First-principles data

1. Ge4SSe3 (space group Pm), +1.2% biaxial strain in the (001) plane: DFT-LDA hole effective mass m_h* harmonically averaged over directions 0.505 m0
2. CdInAlO4 (space group Imma), +3% biaxial strain in the (001) plane: DFT (PBE) hole effective mass m_h* harmonically averaged over directions 1.391 m0, energy relative to the unstrained structure 10.09 meV/atom, average in-plane stress (tensile positive) 4.291 GPa
3. monoclinic Al4SiO8 (space group C2/m, No. 12), external pressure of 1.5 GPa: rev-vdW-DF2 hole effective mass m_h* harmonically averaged over directions 6.196 m0
4. monoclinic SiGeN2O (space group P21, No. 4): DFT (PBEsol) (remark: doubtful) hole effective mass m_h* harmonically averaged over directions 1.975 m0
5. monoclinic zinc metagermanate (ZnGeO3) (space group C2/c, No. 15), +3.6% uniaxial deformation along [001]: PBE+D3(BJ) (remark: doubtful) hole effective mass m_h* harmonically averaged over directions 5.915 m0
6. Al2SeS, sheet, +3% biaxial strain in its plane: DFT (PBEsol) (remark: doubtful) hole effective mass m_h* harmonically averaged over directions 2.674 m0
7. tetragonal tellurium dibromide (TeBr2) (space group P42/mnm, No. 136), external pressure of 1 GPa: r2SCAN+D3(BJ) hole effective mass m_h* harmonically averaged over directions 0.665 m0
8. orthorhombic ordered Ga0.4Al0.6Sb (space group Imm2, No. 44), (100) in-plane biaxial strain of -2.25%, no out-of-plane cell relaxation: DFT (PBEsol) hole effective mass m_h* harmonically averaged over directions 0.149 m0, energy relative to the unstrained structure 12.60 meV/atom, average in-plane stress (tensile positive) -3.182 GPa
9. YScAlN3 (space group Imm2), +2.4% biaxial strain in the (001) plane: mBJ hole effective mass m_h* harmonically averaged over directions 0.490 m0
10. hexagonal TiSiC2 (space group P63mc, No. 186): DFT (PBE) (remark: doubtful) hole effective mass m_h* harmonically averaged over directions 1.630 m0
11. orthorhombic AsNbO4 (space group Pna21, No. 33), +1.6% uniaxial deformation along [001]: GLLB-SC (remark: doubtful) hole effective mass m_h* harmonically averaged over directions 4.496 m0
12. InAlPAs (space group Pmm2): DFT (PBEsol) hole effective mass m_h* harmonically averaged over directions 0.185 m0
13. Pb4Sb2S5Te2 (space group R-3m): vdW-DF-cx (remark: doubtful: the gap is so narrow that the bands may be inverted) hole effective mass m_h* harmonically averaged over directions 0.101 m0
14. hexagonal ordered MoS0.5Se1.5 (space group P-6m2, No. 187), -0.5% isotropic strain within the (0001) plane: DFT (PBEsol) hole effective mass m_h* harmonically averaged over directions 1.127 m0
15. orthorhombic BaAl2HfO6 (space group Imm2, No. 44): DFT-LDA hole effective mass m_h* harmonically averaged over directions 1.305 m0
16. tetragonal B2Te5 (space group I4/m, No. 87): PW91 hole effective mass m_h* harmonically averaged over directions 0.306 m0